| formula | space group | theory | ΔEf [eV/atom] | expt. |
|---|---|---|---|---|
| Ag1 La1 Sn1 | P6₃mc | PBE | -0.66 | - |
| MnPd2F6 | P-31m | HSE06 | -1.87 | - |
| antiperovskite CoNi₃N | - | r2SCAN | 0.08 | - |
| In1 Na1 Se4 Zn2 | R3̄m | r²SCAN+rVV10 | -0.89 | - |
| Ge1 Na1 O4 Rh1 | Imma | r2SCAN | -1.58 | - |
| Li2O | P63mc | PBE | -1.80 | Li2O (fluorite type, Fm-3m): formation enthalpy = -142.4 kcal/mol (298 K) |
| Mg3 Nb2 O8 | R3̄m | PBE | -2.68 | - |
| I3 Ir1 Te6 | R3̄c | r²SCAN+rVV10 | -0.21 | - |
| Hg1 Pt1 Y1 | P6̄2m | r2SCAN | -0.93 | - |
| MnPt2Be | P4/mmm | r2SCAN | -0.78 | - |
| B4 Ba1 Ir4 | P4₂/n | r2SCAN | -0.45 | - |
| Cl4 Cs1 Hg1 Li1 | I222 | HSEsol | -1.50 | - |